At the DFT-r2SCAN level, wurtzite-stannite Cu₂CdGeS₄ shows an electron effective mass of 0.17 m_e.

At the DFT-r2SCAN level, Li₂TlBO₃ (Pmmn) shows an electron effective mass of 0.54 m_e.

According to DFT-r2SCAN, NaBiS₂ (Fd3̄m) has an electron effective mass of 0.36 m_e.

According to r²SCAN+rVV10, BaYCuSe₃ (Cmcm) has an electron effective mass of 0.58 m_e.

According to DFT-r2SCAN, CaGe₃HCl₅ (P3m1) has an electron effective mass of 0.11 m_e.

According to r²SCAN+rVV10, K2HgO2 (I4/mmm) has an electron effective mass of 0.97 m_e.

According to DFT-r2SCAN, ThTe₂I₂ (C2/m) has an electron effective mass of 0.36 m_e.

According to r²SCAN+rVV10, MgSb₂Se₄ (Fd3̄m) has an electron effective mass of 0.25 m_e.

According to DFT-r2SCAN, SrCdZnO₃ (Cmcm) has an electron effective mass of 0.36 m_e.

At the r²SCAN+rVV10 level, SiS2-type BeBr₂ shows an electron effective mass of 0.55 m_e.

According to DFT-r2SCAN, NaZnP (Pnma) has an electron effective mass of 0.48 m_e.

At the DFT-r2SCAN level, ZnAl2S4 (Fd-3m) shows an electron effective mass of 0.44 m_e.

Experimentally, CdO (Fm-3m) has an electron mass of 0.3 m_e. According to DFT-r2SCAN, wurtzite CdO (P63mc) has an electron effective mass of 0.07 m_e.

According to r²SCAN+rVV10, Zn2SeCl2 (P-4m2) has an electron effective mass of 0.28 m_e.

According to DFT-r2SCAN, GaSbO4 (I41md) has an electron effective mass of 0.26 m_e.

At the r²SCAN+rVV10 level, InBr (Pm3̄m) shows an electron effective mass of 0.18 m_e.